r²SCAN predicts that beta-Y2Si2O7 has an energy release (−ΔE) for reaction with water ice of 0.00 eV per molecule.
r²SCAN gives SrLaAlO4 [I4mm] an energy release (−ΔE) for reaction with water ice of 0.71 eV per molecule.
r²SCAN predicts that rhombohedral BeTiO3 [R-3c] (remark: the crystal is unstable) has an energy release (−ΔE) for reaction with water ice of 0.75 eV per molecule.
r²SCAN predicts that orthorhombic AlVO4 [Cmcm] (remark: the crystal is unstable) has an energy release (−ΔE) for reaction with water ice of 0.22 eV per molecule.
r²SCAN gives orthorhombic ZrO2 [Pbcn] an energy release (−ΔE) for reaction with water ice of 0.00 eV per molecule.